Computed values

We ran DFT-r2SCAN on BaCd2Ti2O7 in Imm2 and found that its VB1–VB2 splitting is 0.63 eV.
When PdAcRbO3 in #12 is calculated with DFT-r2SCAN, the VB1–VB2 splitting is 0.22 eV.
When NbTlCl6 in #15 is calculated with r²SCAN+rVV10, the VB1–VB2 splitting is 0.00 eV.
When Sc2Ba2O5 in #62 is calculated with DFT-r2SCAN, the VB1–VB2 splitting is 0.00 eV.